First-principles data

| compound | symmetry | functional | result |
|---|---|---|---|
| AlAsBiIn | Pmmn | PBEsol | calculated band gap 0.00 eV |
| Br6CaGe2 | R-3m | r²SCAN+rVV10 | density 4.074 g/cm³; mean distance to the nearest neighbour 2.839 Å; lattice constant a 4.068 Å; lattice constant c 56.72 Å; mean distance from the Ge site to its 6 nearest neighbours 2.827 Å |
| CCo2FeGa | P4/mmm | PBEsol+SOC | net moment 0.21 μB per atom |
| CGa2NZr4 | P-3m1 | WC | calculated band gap 0.00 eV |